First-principles data

crystal  symmetry  system  measured  functional  remark  result
Ba3In2O6  I4/mmm  uniaxial strain ε = +2% along [110]  -  r2SCAN  without LO-TO splitting  highest optical phonon frequency at Γ 572 cm-1
SnV3CGe3  P3m1  on the lattice of SnSi3CGe3  -  SevenNet-0 (machine-learned potential)  without LO-TO splitting  highest optical phonon frequency at Γ 671 cm-1
MgSnAsSb  R3m  -  -  r2SCAN  -  E_f -0.32 eV per atom
HfZrTiSe5S  Cm  -  -  HSE06+D3(BJ)  -  calculated bandgap 0.47 eV
Pb6S2SeTe3  C2/m  -  -  PBEsol  -  Hill shear modulus 28.63 GPa; E_Hill 72.23 GPa; ν_VRH 0.261; polycrystalline longitudinal elastic wave velocity vl 3.286 km/s; polycrystalline shear wave velocity 1.868 km/s
Al2Tl2SSe3  P3m1  -  -  HISS  -  average volume per atom 22.7 Å³ per atom
CoNiAl2  P4/mmm  -  -  PET-OMat-S (machine-learned potential)  -  average volume per atom 11.8 Å³ per atom
KCdSbI5Br  P1  -  -  r2SCAN  -  E_f -0.98 eV per atom
Ni2AuPb  P4/mmm  -  -  r2SCAN  -  mass density 14.16 g/cm^3; ⟨dNN⟩ 2.717 angstrom; unit cell dimension a 4.250 angstrom; length of lattice vector c 3.387 angstrom; mean distance between the lead site and the 12 closest atoms 2.813 angstrom
LaAuSe2  Pnnm  using the LaAuS2 cell parameters  -  GW (G0W0@r2SCAN)  -  calculated bandgap 1.81 eV
Co3NiSi8  Pm-3m  (110) biaxial strain, ε = +4.5%  -  HSE06  -  calculated bandgap 0.00 eV
GaAl2BP4  R3m  -  -  PBEsol  doubtful  static dielectric constant ε0 11.4
LiTlRuH6  P312  -  -  TASK  -  me* 0.75 mₑ
lithium stannate  Cmmm  uniaxial strain ε = +1.2% along [100]  -  PBEsol  -  energy difference ΔE with respect to the unstrained lattice 1.082 meV per atom; uniaxial stress σ (positive in tension) 2.732 GPa
Cu7In  Fm-3m  on the lattice of Pt7In  -  HSE06  -  density of states within about 0.2 eV of the Fermi energy 0.174 states/eV per atom
Ca2ZnAuN  P4/mmm  -  -  HSE06  without LO-TO splitting  highest optical phonon frequency at Γ 557 cm-1
TiCuIn  P63/mmc  -  -  r2SCAN  -  density of states within about 0.2 eV of the Fermi energy 0.844 states/eV per atom; Hill shear modulus 56.55 GPa; E_Hill 146.3 GPa; elastic stiffness coefficient c11 206.3 GPa; elastic stiffness coefficient c12 104.0 GPa; elastic stiffness coefficient c13 67.70 GPa
Cu3Pt  R-3m  using the Cu3Ni cell parameters  unstrained Cu3Pt (disordered fcc (A1), Fm-3m): band gap 0 eV (metallic, no gap)  r2SCAN  -  calculated bandgap 0.00 eV
CaPd2Sn  R-3m  -  -  PET-MAD-S 1.6 (machine-learned potential)  -  elastic stiffness coefficient c44 19.68 GPa; ν_VRH 0.284; polycrystalline longitudinal elastic wave velocity vl 3.675 km/s; polycrystalline shear wave velocity 2.018 km/s; elastic Debye temperature θD 240.8 K
Li4CaN2  I4_1/amd  -  -  vdW-DF2  -  E_f -0.75 eV per atom
YMoGe  P4/nmm  -  -  r2SCAN  -  DOS spin polarization near EF -47.31 %; largest local spin magnetic moment μ_spin 0.173 μ_B
Y2C3N6  C2/m  +2.4% biaxial strain in the (001) plane  -  LC-ωPBE  -  average volume per atom 13.2 Å³ per atom
Zr2NiAl8  P4/mmm  -  -  r2SCAN  -  phonon resistivity ρph perpendicular to c at T = 300 K 21.29 μΩ cm; phonon contribution to the c-axis resistivity at 300 K 36.34 μΩ cm; λe-ph 0.439; electron mean free path at 300 K 6.748 nm
Mg4Mn4Sn3Ge  I4mm  -  -  r2SCAN  -  E_f -0.17 eV per atom
V2TiSiC4  P3m1  uniaxial strain ε = +0.75% along [0001]  -  r2SCAN  -  unit cell dimension a 3.171 angstrom; length of lattice vector c 10.61 angstrom; mass density 4.058 g/cm^3; ⟨dNN⟩ 1.914 angstrom; shortest V–neighbor distance in the first coordination shell 1.854 angstrom; longest V–X distance (X = first-shell neighbor) 2.045 angstrom
ordered AlAs0.5Sb0.5  I-42d  (001) biaxial strain, ε = +1.2%  -  DD-r2SCANH  -  calculated minimum direct band gap 1.806 eV
MgCdZn2O4  R3m  -  -  PBEsol  without LO-TO splitting  highest optical phonon frequency at Γ 604 cm-1
RbScSe2  P-3m1  -  -  GW (G0W0@HSE06)  -  calculated bandgap 3.27 eV
cubic potassium cesium antimonide  -  (001) biaxial strain, ε = -2%  CsK2Sb (cubic, Fm-3m): band gap 1.0 eV (p-type photocathode)  r2SCAN  -  calculated minimum direct band gap 1.612 eV
CaRh3Ga2  P6/mmm  -  -  r2SCAN  -  average volume per atom 17.1 Å³ per atom
Ba3Au2Zn2As4  P-3m1  -  -  BEEF-vdW  -  Hill shear modulus 27.30 GPa; E_Hill 68.48 GPa; elastic stiffness coefficient c11 90.52 GPa; elastic stiffness coefficient c12 33.16 GPa; elastic stiffness coefficient c13 24.23 GPa; elastic stiffness coefficient c33 76.78 GPa
PdAl2  Fm-3m  (001) biaxial strain, ε = +3.6%  -  r2SCAN  -  average volume per atom 17.7 Å³ per atom